Computed values

BaSn2O3 (space group C2/c) by DFT (r2SCAN) => min. Ba–1NN distance 2.638 Å, distance from Ba to its farthest first-shell neighbor 2.703 Å